compound	space group	method	energy offset between the first and second valence bands [eV]
Zn4AsNBr2	I-4	r2SCAN meta-GGA	0.00
PmTlGeS4	P21/m	r2SCAN+rVV10	0.00
C14H12Br2O2	P-1	r2SCAN+rVV10	0.03
C8H15NO2	P-1	r2SCAN+rVV10	0.00
Cs2Ag2SrBr6	C2/m	r2SCAN+rVV10	0.09
BiSnSr2As	P21/m	r2SCAN+rVV10	0.36
BaCeAg2Br8	P-1	r2SCAN+rVV10	0.14
C16H16O14U	P-1	r2SCAN+rVV10	0.36
InTl3Br4	I4/mmm	r2SCAN+rVV10	0.66
Li2TlGaSe4	I-4	r2SCAN+rVV10	0.00
Nb3Pb2RbO10	P4/mmm	r2SCAN meta-GGA	0.10
zinc(II) bromide	I41/acd	r2SCAN+rVV10	0.00
AgAl(SeO4)2	P-3	r2SCAN meta-GGA	0.00
PoCl6F2	P-1	r2SCAN+rVV10	0.26
Tm2Na3SbTe6	C2/m	r2SCAN+rVV10	0.18
Bi2Sb2Te3Se3	R3m	r2SCAN+rVV10	0.32
InCuY2Se4	Cmcm	r2SCAN+rVV10	0.16
BaSr5O6	C2/m	r2SCAN meta-GGA	0.00
K3ScB2O6	P-3m1	r2SCAN meta-GGA	0.28
PZT 75/25	Cm	r2SCAN meta-GGA	0.00
Mg7Ba6F26	Immm	r2SCAN meta-GGA	0.00
ZnCaK2As2	Ibam	r2SCAN+rVV10	0.19
SrZn2WN4	I-42m	r2SCAN meta-GGA	0.12
CsGeH3	Pnma	r2SCAN meta-GGA	0.14